Simulation summary

We ran r²SCAN+U on rhombohedral FeSn(BO₃)₂ (011) in R3̄ (on: cation) and found that its ΔE_ads(H₂O) at a metal/metalloid cation site is -1.41 eV, its ΔE_ads(NH₃) at a metal/metalloid cation site is -1.70 eV and its adsorption energy difference (H₂O minus NH₃) at a metal or metalloid cation site is 0.29 eV. We ran r2SCAN on monoclinic Ga₄O₅ in C2/m and found that its Wulff-shape surface energy Σγ_hkl A_hkl/ΣA_hkl is 0.32 J/m2, its largest {hkl} Wulff area fraction is 68 %, its flatness of the equilibrium crystal habit is 4.17, its Wulff shape elongation is 1.29, its sphericity Ψ of the equilibrium particle shape is 0.61 and its E_form (5 nm NP) is -1.750 eV per atom. We ran r2SCAN on Hf2GeB2 in P63/mmc and found that its magnetic moment per atom is 0.0 μ_B/atom. We ran r2SCAN on Ba2Sr2HfZr3O12 in P21 and found that its shear elastic modulus is 81 GPa and its E-modulus is 207 GPa. We ran RPBE on monoclinic Mg₂NiCu₂Si in C2/m and found that its E_ad of H using RPBE is -0.57 eV. When the (010) surface of Li4MoO5 in P-1 is calculated with r²SCAN+U, the ionisation energy is 5.9 eV. We ran r2SCAN on hexagonal Ta₃₆InSi₁₇C₁₈ (101̄0) in P6̄m2 and found that its surface formation energy is 2.1 J/m2. When cubic Mn₈Pd₁₅Ge₈F in F4̄3m is calculated with r2SCAN, the magnetic moment per atom is 1.1 μ_B/atom.